Computed values

* HfVS2Se2, two-dimensional crystal: DFT-LDA vacuum work function 5.72 eV
* MgSO4 [I-4], Se-on-S substitution, 1 of 4 replaced: HSE03 calculated largest eigenvalue gap in the neighborhood of the Fermi level 6.403 eV, calculated gap between the highest occupied and lowest unoccupied levels 6.403 eV
* Ca3Cu2 [P4/mbm], Y-on-Ca substitution (6-fold site), 1 of 18 replaced: GAM density of electronic states g(E) within roughly 0.4 eV on either side of the Fermi level 0.709 states/eV per atom
* GaBPAs [R3m], neutral P vacancy, under -1.2% of biaxial strain in the (0001) plane (on the ordered crystal's own axes), 28-atom cell, from the pure elements: PET-OMat-S (machine-learned potential) energy of formation 1.34 eV
* Rb3KCu2P2 [Pm], neutral P vacancy (8-fold site), 32 atoms per supercell: r2SCAN+rVV10 M_tot per cell 0.997 μ_B, max. atomic spin moment ms 0.049 μ_B
* RbCd4P2As [R-3m], neutral P vacancy, 32-atom cell, from the pure elements: r²SCAN energy of formation 1.81 eV
* AlB2 [P6/mmm], Sn-on-Al substitution, 1 of 8 replaced: GGA-PBEsol density of electronic states g(E) within roughly 0.4 eV on either side of the Fermi level 0.145 states/eV per atom
* InGa4As4Sb [Cm], (010)-oriented surface, 8.2 Å thick: DFT-LDA VBM depth below vacuum 4.98 eV